| formula | symmetry | case | theory | remark | result | experiment |
|---|---|---|---|---|---|---|
| FeRuCTe | Pmn2$_1$, no. 31 | isolated sheet, 1-layer | PBE+D3(BJ) | - | work function 4.2 eV | - |
| CuPt-ordered InAlP2 | R3m | (11-20) surface, 8.0 Å film | DFT (PBE) | - | electron affinity 4.2 eV | - |
| ordered Ga$_{0.5}$Al$_{1.5}$O$_3$ | R3, no. 146 | Si atom occupying an Al lattice site (Si$_{\mathrm{Al}}$) (site 2 of 3), 1 in every 12 substituted | DFT (PBEsol) | - | lattice constant a 4.851 Å; lattice constant c 13.16 Å; mean distance from the doped site to its 6 nearest neighbours 1.828 Å; change in volume per atom 1.096 % | - |
| Ta3S5Te | Cm | sheet, 2 layers | PBE+D3(BJ) | doubtful | density of states within about 0.2 eV of the Fermi level 0.340 states/eV per atom | - |
| InGa3As3Sb | Cm | (010) surface, 6.3 Å film | WC | - | ionization potential 4.9 eV | - |
| HfZr2Se6 | - | S substituting for Se in a sheet, 1 in 24 | DFT (PBEsol) | - | ionization potential 5.5 eV | - |
| MgCd2SeTe2 | Cm | (010) surface, 4.5 Å film | DFT (PBE) | - | ionization potential 5.7 eV | - |
| Ga$_6$PAs$_5$ | Cm, no. 8 | (010) surface plane, slab thickness = 6.1 Å | DFT-LDA | doubtful: it includes the strain energy of another functional's geometry | surface energy 0.9 J/m² | - |
| ordered GaTe$_{0.5}$Se$_{0.5}$ | R3m, no. 160 | isolated sheet, 2L | PBE+D3(BJ) | doubtful | electron affinity 3.9 eV | - |
| rhombohedral Bi | R$\bar{3}$m, no. 166 | (10$\bar{1}$1) surface plane, slab thickness = 15.1 Å | DFT (PBE) | - | surface energy 0.3 J/m² | Bi (phase not stated): mean surface energy 0.5 J/m² (513 K) |
| La$_8$O$_4$Se$_7$S | P1, no. 1 | - | PBEsol+D3(BJ) | - | hole mass (harmonic mean over directions) 0.740 m_e | - |
| corundum (Al$_2$O$_3$) | - | (0001) surface plane, slab thickness = 6.6 Å | DFT (PBE) | - | calculated band gap 4.9 eV | bulk Al2O3 (sapphire, R-3c): band gap 9.0 eV (300 K) |
| MoWS$_3$Se | Cm, no. 8 | isolated sheet, 1-layer | PBE0@PBE | doubtful | electron affinity 3.4 eV | - |
| AuO$_2$ | I4$_1$/amd, no. 141 | (001) surface plane, slab thickness = 4.7 Å | r2SCAN meta-GGA | - | density of states within about 0.2 eV of the Fermi level 1.428 states/eV per atom | - |
| wulfenite (PbMoO4) | I41/a | (001) surface, 12.0 Å film | HSE06@PBE | - | calculated smallest direct gap 3.921 eV | - |
| Al$_2$GaInN$_4$ | Pm, no. 6 | Ge atom occupying an Al lattice site (Ge$_{\mathrm{Al}}$) (site 2 of 2), 1 in every 8 substituted | DFT (PBE) | - | substitution energy 3.7 eV | - |